DFT results

Compound  System  Theory  Closest H···H contact between the adsorbed molecule and the inhibitor layer [Å]  Vertical position of the precursor's Mo atom relative to the topmost non-hydrogen atom of the unperturbed layer, positive above [Å]  net charge of the adsorbed molecule by Bader charge analysis [e]
bare W(110) surface  Mo(C6H6)2 adsorbed on a full inhibitor layer of butanethiol (bound by BuSH → C4H9* + S* + ½ H2; 2.7 per nm²), supercell area of 1.48 nm²  r²SCAN+rVV10  2.13  1.7  0.12